GGA-PBEsol run on Ba2Ti3Se8 (C2/m, no. 12) finished: cell volume per atom = 27.3 Å³ per atom
GGA-PBEsol run on HfZr3NbN5 (Imm2) finished: cell volume per atom = 11.4 Å³ per atom
GGA-PBEsol run on Pd4Ni4SnGe3 (Fmm2) finished: cell volume per atom = 13.9 Å³ per atom
HSE run on BeIn2SiN4 (I-42m, no. 121) finished: cell volume per atom = 11.6 Å³ per atom
PET-OMAD-S (machine-learned potential) run on LiAgInGaS4 (C2, no. 5) finished: cell volume per atom = 21.8 Å³ per atom
PET-OMAD-S (machine-learned potential) run on ordered PbS0.2Se0.6Te0.2 (Cm, no. 8) finished: cell volume per atom = 28.8 Å³ per atom
PET-MAD-S 1.6 (machine-learned potential) run on CuHg2AlS4 (I-4, no. 82) finished: cell volume per atom = 21.9 Å³ per atom
r²SCAN run on BaZn2SiGeO7 (P2_1/m, no. 11) finished: cell volume per atom = 14.6 Å³ per atom
HSE03 run on Na2BeGeSe4 (I-4, no. 82) finished: cell volume per atom = 24.4 Å³ per atom
r²SCAN run on Co2NiB (I-4, no. 82) finished: cell volume per atom = 9.1 Å³ per atom
PET-OMat-S (machine-learned potential) run on Pt3Ni7 (Pmm2, no. 25) finished: cell volume per atom = 12.4 Å³ per atom
GGA-PBEsol run on Au3Ag2 (I4/mmm) finished: cell volume per atom = 16.8 Å³ per atom
Stillinger-Weber (force field) run on ordered Hg0.4Zn0.6Se0.8Te0.2 (Cm, no. 8) finished: cell volume per atom = 25.9 Å³ per atom
PET-MAD-S 1.6 (machine-learned potential) run on AgInTiS3 (Cmcm, no. 63) finished: cell volume per atom = 21.6 Å³ per atom
GGA-PBEsol run on Li10ZnAgCu2 (C2, no. 5) finished: cell volume per atom = 15.1 Å³ per atom
PET-MAD-S 1.6 (machine-learned potential) run on Na2RaSnSe4 (I-42m, no. 121) finished: cell volume per atom = 31.5 Å³ per atom